DFT results

At the GGA-PBE level, rhombohedral Zn2CdS3 (R3) (-1% isotropic strain within the (0001) plane) shows a lattice constant a of 6.789 Å, a lattice constant c of 19.63 Å, a density of 4.315 g/cm³, a mean distance to the nearest neighbour of 2.382 Å, a shortest distance from Zn to its first shell of neighbours of 2.328 Å and a longest distance from Zn to its first shell of neighbours of 2.404 Å.